Calculations on CaLaNi4 [F-43m, no. 216] with DFT (r2SCAN) yield a CIELAB lightness L* of 77, an a* coordinate in CIELAB color space of 4, a CIELAB b* of 0.00 and a chroma in the CIE L*a*b* colour space of 4. With DFT (r2SCAN), we obtain for ScTiAu4 [P4/mmm] an average on-site plus induced spin moment μ_s per Ti of 0.61 Bohr magnetons.